Calculated properties

1. MgBeSi2As4 [I-4, #82]: r²SCAN calculated band gap 1.48 eV
2. CuNCO [P21/m, #11], +0.75% biaxial strain in the (001) plane: r2SCAN+D3(BJ) (remark: doubtful) hole mass (harmonic mean over directions) 1.593 m_e
3. Ag2CdSiS2Se2 [C2, #5], +1.6% uniaxial strain along [010]: MGGAC calculated band gap 1.58 eV
4. TiNiCo2 [P4/mmm, #123], at 7.5 GPa: LDA density of states within about 0.2 eV of the Fermi level 1.205 states/eV per atom, mean Fermi velocity 2.196 10⁵ m/s, spin polarisation near the Fermi level -4.61 %, largest spin moment on one atom 0.388 μB
5. PbN3I [P21/m, #11]: GW (G0W0@r2SCAN) calculated smallest direct gap 3.613 eV, median energy of the optical transitions 5.842 eV
6. Ag3P11 [Cm, #8], -4.5% biaxial strain in the (001) plane, other dimensions held: r²SCAN mean electron effective mass 0.44 electron masses
7. CdSbAs [P3m1, #156]: GGA-PBEsol bulk modulus 55 GPa
8. Sc5SnSe4 [I4/m, #87]: GGA-PBEsol density of states within about 0.2 eV of the Fermi level 0.490 states/eV per atom